DFT results

Formula, Symmetry, Method, Remark, Result
Y2Rh3Si5, "Ibam, orthorhombic", DFT (r2SCAN), -, first-neighbor distance r(Rh–Si) 2.33 angstrom; first-neighbor distance r(Y–Si) 2.96 angstrom
C24H12Cl4FeO10S8, "C2/m, monoclinic", r2SCAN+rVV10, -, mean Bader effective charge QB of Fe 1.82 e; mean Bader effective charge QB of H 0.35 e; mean Bader effective charge QB of C 0.19 e; mean Bader effective charge QB of O -1.22 e; mean Bader effective charge QB of S 0.34 e; mean Bader effective charge QB of Cl -0.25 e
C12H24Cl4CuN6O8S2, "P-1, triclinic", r2SCAN+rVV10, -, mean atomic volume 9.9 Å3/atom
Y6Bi3Sb2Te, "C2/m, monoclinic", r2SCAN+rVV10, -, mean atomic volume 30.3 Å3/atom
YZn11Ga, "C2/m, monoclinic", DFT (r2SCAN), -, "ε″ (interband, 0.5 eV) 53; ε″ (interband, 0.75 eV) 41; ε″ (interband, 1 eV) 42; ε″ (interband, 1.25 eV) 40; ε″ (interband, 1.5 eV) 43; ε″ (interband, 2 eV) 45"
NbIr3Ga2, "P4/mmm, tetragonal", DFT (r2SCAN), -, magnitude of e²qQ/h at the Ga site 5.28 MHz; highest-frequency Ga NQR line 2.64 MHz
VRuPt2, P4/mmm, DFT (r2SCAN), "metallic, and in good metals electrons carry most of the heat", Pugh's ratio B/G 1.65; longitudinal elastic wave velocity (vl) 5.52 km s⁻¹; shear sound velocity 3.19 km s⁻¹; Debye-averaged speed of sound 3.55 km s⁻¹; Debye temperature θD 436 K; minimum lattice thermal conductivity κ_min 1.1 W/(m·K)
K3Ce3PaS8, "R-3m, rhombohedral", r2SCAN+rVV10 shifted to the HSE06 gap, -, calculated offset of the absorption onset above the band gap 0.09 eV; lowest photon energy with direct absorption coefficient α_dir ≥ 10 μm⁻¹ 4.54 eV; α at 589 nm (direct transitions only) 6.2 per μm; ideal PCE at 0.5 μm absorber thickness (direct transitions only) 23.0 %